DFT results

bond scission of adsorbed AlF3 that gives AlF2* and F* on molybdenum (321) by r2SCAN+rVV10//rev-vdW-DF2 (remark: this method puts whole depositions too far uphill) → reaction energy (each species adsorbed separately) -0.19 eV
elementary step cyclo[C(CH2CH3)(SiI)CHCHCHCH]* → cyclo[C(CH2CH3)(Si)CHCHCHCH]* + I* on the Ni/Si-terminated NiSi(111) surface by RPBE//rev-vdW-DF2 (remark: not checked against measurements) → reaction energy (each species adsorbed separately) -0.70 eV
a-HfO2 (6.7 OH/nm²), reaction O-H* + Ru(EtCp)2 → O-Ru(EtCp)* + EtCpH (Ru(EtCp)2 = bis(ethylcyclopentadienyl)ruthenium) at a full inhibitor layer of acetic acid (bound by AcOH + OH* → C2H3O2* + H2O; 6.7 per nm²), less one molecule per cell,, 1.19 nm² supercell by rev-vdW-DF2//r2SCAN+rVV10 (remark: not checked against measurements; a surface atom is drawn up, over an unknown barrier; one patch of a glass that a learned potential made; other bonds change too) → reaction energy (from the separated reactants to the adsorbed products) 1.37 eV, reaction energy (from the separated reactants to the separated products) 2.49 eV
the reaction Ti(CH3C(CH2)CH3)CpCl2* → TiCpCl2* + CH3C(CH2)CH3* on Al-terminated Al3Ti(110) by RPBE//rev-vdW-DF2 (remark: this method puts whole depositions too far uphill) → reaction energy (each species adsorbed separately) -1.51 eV
CHCCHCCCH* + O* -> CHCCCHCC* + OH* on Ru (10-11) by RPBE//rev-vdW-DF2 (remark: not checked against measurements) → reaction energy (each species adsorbed separately) 0.53 eV
NH2/NH-terminated amorphous Si3N4 (4.3 NH2/nm², 4.3 NH/nm²), reaction N-H* + Ru(EtCp)2 → N-Ru(EtCp)* + EtCpH (Ru(EtCp)2 = bis(ethylcyclopentadienyl)ruthenium) at a full inhibitor layer of trichloro(propyl)silane (bound by Si(nPr)Cl3 + H* → SiC3H7Cl2* + HCl; 2.6 per nm²), 1.16 nm² supercell by rev-vdW-DF2//r2SCAN+rVV10 (remark: not checked against measurements; its edge-sharing tetrahedra may be unusually reactive; one patch of a glass that a learned potential made; the slab has a lower form) → reaction energy (from the separated reactants to the adsorbed products) 2.14 eV, reaction energy (from the separated reactants to the separated products) 2.30 eV
surface step COH(ads) → CO(ads) + H(ads) on CsCl-structured RuSi(110) with mixed Ru/Si termination by rev-vdW-DF2 (remark: not checked against measurements) → reaction energy (each species adsorbed separately) -1.25 eV
bond scission of adsorbed HCOOH that gives COOH* and H* on copper (111) by RPBE//rev-vdW-DF2 (remark: not checked against measurements) → reaction energy (each species adsorbed separately) 0.58 eV
amorphous SiO2 with one OH group to six Si (modelled as Si36O75H6), reaction Si-O + HCl → Si-Cl + H-O of one molecule with one Si-O bond, at one 1.61 Å bond picked for a low transition state, with the attacked Si bonded to 4 O, and the leaving O to 2 Si at an angle of 140° to the bond by rev-vdW-DF2 on r2SCAN+rVV10 geometries (remark: the same calculation in r2SCAN+rVV10 missed its lab check on reaction energies; the glass is a bond-switching model) → reaction energy (from the free gas and the empty glass, negative if favourable) 0.44 eV
hydroxylated m-ZrO2(-111) surface (4.5 bridging OH/nm²), reaction [C6H6N]* + Ru(tmm)(CO)3 → [C6H6N]Ru(tmm)(CO)2* + CO (Ru(tmm)(CO)3 = tricarbonyl(trimethylenemethane)ruthenium) at a full inhibitor layer of aniline (bound by aniline + OH* → C6H6N* + H2O; 2.3 per nm²), 1.33 nm² supercell by HSE06-D3(BJ)//r2SCAN+rVV10 (remark: not checked against measurements; the separated products may be too high) → reaction energy (from the separated reactants to the separated products) 0.72 eV
amorphous phase of HfAl2O5, reaction Hf-O + H2O → Hf-OH + H-O of one molecule with one Hf-O bond, averaged over 3 representative bonds by rev-vdW-DF2 on r2SCAN+rVV10 geometries (remark: the same calculation in r2SCAN+rVV10 missed its lab check on reaction energies; a learned potential made the glass; the search is unsure in glasses with a metal; many such bonds gave no path; at some sites the attacked bond doesn't fully break) → reaction energy (from the free gas and the empty glass, negative if favourable) 0.20 eV
elementary step Si(CH3)(OC(CH3)(CHC(CH3)(O)))* → SiOC(CH3)(CHC(CH3)(O))* + CH3* over Ni(111) by r2SCAN+rVV10//rev-vdW-DF2 (remark: not checked against measurements) → reaction energy (each species adsorbed separately) 0.65 eV
the reaction Al(Cp)* → Al* + (Cp)* on Al-terminated Al3Ta(110) by rev-vdW-DF2 (remark: this method puts whole depositions too far uphill) → reaction energy (each species adsorbed separately) -0.14 eV
H-covered Si0.5Ge0.5(100)-(2×1) in which both atoms of every dimer carry one H each, reaction Ge-H* + SiMe3(NMe2) → Ge-SiMe3* + HNMe2 (SiMe3(NMe2) = (dimethylamino)trimethylsilane), 1.22 nm² supercell by optB88-vdW//r2SCAN+rVV10 (remark: not checked against measurements; one random arrangement of the alloy) → reaction energy (from the separated reactants to the adsorbed products) -0.57 eV, reaction energy (from the separated reactants to the separated products) -0.18 eV, desorption energy of the gaseous product 0.40 eV
dissociation of adsorbed SiHI3 into adsorbed SiHI2 and an adsorbed I atom on Si-terminated MnP-type RhSi(011) (axes b < a < c) by optB88-vdW//rev-vdW-DF2 (remark: not checked against measurements) → reaction energy (each species adsorbed separately) -1.62 eV
Al(CH3)2ClF* + TiF3* -> Ti(CH3)F3* + Al(CH3)ClF* on γ-TiAl(110) with Al termination by rev-vdW-DF2 (remark: this method puts whole depositions too far uphill) → reaction energy (each species adsorbed separately) -0.68 eV